Formula, Symmetry, System, Method, Result
CaNiIn2, Cmcm, "(010) surface, ending in Ca over 2 In", r²SCAN, outer atoms move out from slab middle (Ca) -0.22 Å
Ag4(SO4)Te, P213, "neutral Te vacancy, Te-rich", r²SCAN, unrelaxed formation energy 3.19 eV; change of net moment 0.0 μB